Computed values

PtSSe [C2/m], -2.4% biaxial strain in the (001) plane, other dimensions held by PBE+D3(BJ) => E_strain 16.33 meV per atom, average in-plane stress (σxx + σyy)/2 (tensile > 0) -6.276 GPa